| Crystal | Space group | System | Functional | Remark | Result |
|---|---|---|---|---|---|
| clean (1̄11) face of HfO₂ in the monoclinic phase | - | surface O atom (bonded to 3 Hf, and to Sn of the adsorbate; 0.4 Å below the adsorbate-free surface's top heavy atom) beside intact adsorbed Sn(NMe2)4, coverage 0.76 per nm² | r²SCAN ΔSCF on r²SCAN+rVV10 geometries | its lab check passed, but had no case like this | core-level O 1s binding energy (from the vacuum level of the adsorbate-free surface, calibrated to one measured line) 535.22 eV; core-level O 1s binding-energy shift (relative to the substrate's own line) -0.26 eV; initial-state part of the O 1s shift (relative to the substrate's own line) -0.10 eV; final-state (screening) part of the O 1s shift (relative to the substrate's own line) -0.16 eV |
| alpha-quartz SiO2 | P3221 | Mg on Si's site next to S on O's site, in its lowest form at each charge | HSE06 hybrid DFT | not checked against measurements | transition level above valence band (-1/-2) 4.33 eV; pressure coefficient of the transition level's height above the valence band (-1/-2) 64 meV/GPa; pressure coefficient of the transition level's depth below the conduction band (-1/-2) 41 meV/GPa |